BaCs3F5 in P2/m, no. 10 by r²SCAN => density 4.43 g/cm³, cohesive energy 4.16 eV/atom
stannite SnMnCu2Se4 by r²SCAN+rVV10 => density 5.49 g/cm³, energy above competing phases 20 meV/atom; vs experiment: density = 5.43 g/cm³ (tetragonal, X-ray density)
AgMnSbBr6 in Pnn2 by r²SCAN+U+rVV10 => density 4.91 g/cm³, energy above competing phases 40 meV/atom
Al4NiZr2Si2 in I4/mmm, no. 139 by PBE => density 4.53 g/cm³, energy above competing phases 66 meV/atom, cohesive energy 4.99 eV/atom, states at Fermi level 0.35 per eV per atom
Hg7O6F2 in C2 by r²SCAN+rVV10 => density 10.72 g/cm³, energy above competing phases 30 meV/atom, cohesive energy 2.27 eV/atom
GaMnO3 in Cc, no. 9 by r²SCAN+U => density 5.72 g/cm³
CoMnPN3 in Cc by r²SCAN+rVV10 => density 5.04 g/cm³, energy above competing phases -31 meV/atom, cohesive energy 4.92 eV/atom
IrZnGa2 in P42/mnm, no spin by PBE => density 9.11 g/cm³, cohesive energy 3.81 eV/atom, states at Fermi level 0.08 per eV per atom
Cu3O4 in P21/c, no. 14 by r²SCAN => density 5.96 g/cm³, cohesive energy 3.96 eV/atom, states at Fermi level 0.35 per eV per atom
cubic double perovskite IrSmBa2O6 by PBE => density 7.67 g/cm³, energy above competing phases -47 meV/atom, states at Fermi level 0.30 per eV per atom
CrSi2-type TaGe2 by PBE => density 11.01 g/cm³, energy above competing phases -34 meV/atom, cohesive energy 5.42 eV/atom, states at Fermi level 0.41 per eV per atom; vs experiment: density = 11.392 g/cm³ (CrSi2 type, X-ray density)
BiAsO4 in I41/a by r²SCAN => density 7.60 g/cm³, energy above competing phases -136 meV/atom, cohesive energy 4.18 eV/atom; vs experiment: density = 7.64 g/cm³ (tetrarooseveltite, scheelite type, from X-ray cell)
NiRbCl3 in P63/mmc, no. 194 by r²SCAN+rVV10 => density 3.47 g/cm³, energy above competing phases -34 meV/atom, cohesive energy 3.58 eV/atom
PdBrCl in C2/m, no. 12 by r²SCAN+rVV10 => density 4.96 g/cm³, energy above competing phases 40 meV/atom, cohesive energy 2.93 eV/atom
CsHSO4 in P-1, no. 2 by r²SCAN+rVV10 => density 3.27 g/cm³, energy above competing phases 11 meV/atom, cohesive energy 4.22 eV/atom; vs experiment: CsHSO4 (P21/c): density = 3.352 g/cm³ (289 K)
Sr(ClO4)2 in P-1 by r²SCAN => density 3.39 g/cm³, energy above competing phases 106 meV/atom, cohesive energy 3.16 eV/atom; vs experiment: Sr(ClO4)2 (phase not stated): density = 3 g/cm³ (298 K)
MnCoBa2O6 in C2/m, no. 12 by r²SCAN+U => density 6.27 g/cm³, energy above competing phases 41 meV/atom
LiNiO2 in I41/a by r²SCAN+U => density 4.84 g/cm³, energy above competing phases 5 meV/atom; vs experiment: LiNiO2 (layered, R-3m): density = 4.8 g/cm³ (theoretical (crystallographic) density)
Lu4NbTl3 in I4/mcm by r²SCAN => density 11.97 g/cm³, energy above competing phases 79 meV/atom, cohesive energy 3.99 eV/atom, states at Fermi level 0.65 per eV per atom
Na2NpF6 in P321 by r²SCAN => density 5.87 g/cm³, energy above competing phases -36 meV/atom, cohesive energy 4.91 eV/atom
ScMn2NaO6 in P21/m, no. 11 by r²SCAN => density 4.83 g/cm³, cohesive energy 5.31 eV/atom
InBiTl2S4 in C2/c, no. 15 by r²SCAN+rVV10 => density 7.07 g/cm³, energy above competing phases 7 meV/atom, cohesive energy 3.38 eV/atom
SnPb2F6 in Imm2, no. 44 by r²SCAN => density 6.84 g/cm³, energy above competing phases 44 meV/atom, cohesive energy 4.04 eV/atom
SnLu2Te4 in P63/mmc, no. 194 by r²SCAN+rVV10 => density 7.08 g/cm³, energy above competing phases 113 meV/atom, cohesive energy 4.31 eV/atom
scheelite-type WPbO4 in I41/a, no. 88 by r²SCAN => density 8.36 g/cm³, cohesive energy 5.78 eV/atom; vs experiment: density = 8.46 g/cm³ (given as specific gravity)
RhThGe in P-6m2, no. 187 by r²SCAN => density 10.71 g/cm³, energy above competing phases 24 meV/atom, cohesive energy 6.04 eV/atom, states at Fermi level 0.73 per eV per atom
Ni2MoTiB2 in Pmn21, no. 31 by r²SCAN => density 7.67 g/cm³, energy above competing phases 47 meV/atom, cohesive energy 5.93 eV/atom, states at Fermi level 0.26 per eV per atom
Co3YP2 in P6/mmm, no. 191 by r²SCAN => density 6.92 g/cm³, cohesive energy 4.91 eV/atom, states at Fermi level 0.34 per eV per atom
CoScLu2C4 in Immm, no. 71 by r²SCAN => density 8.76 g/cm³, energy above competing phases 34 meV/atom, cohesive energy 6.43 eV/atom, states at Fermi level 0.39 per eV per atom
Ca2Sb in I4/mmm by PBE => density 3.51 g/cm³, energy above competing phases -6 meV/atom, cohesive energy 3.06 eV/atom, states at Fermi level 0.20 per eV per atom; vs experiment: Ca2Sb (I4mm): density = 3.65 g/cm³ (single crystal)
Ti2N2IF in P21/m, no. 11 by r²SCAN+rVV10 => density 4.44 g/cm³, cohesive energy 5.61 eV/atom
NiCoSi in P-62m, no. 189 by PBE => density 7.41 g/cm³, cohesive energy 5.22 eV/atom, states at Fermi level 0.86 per eV per atom